Computed values

Crystal	Space group	System	Functional	Surface energy σ [J/m2]
Fe$_{3}$Co$_{4}$Al	#123	(001) surface	r²SCAN	2.78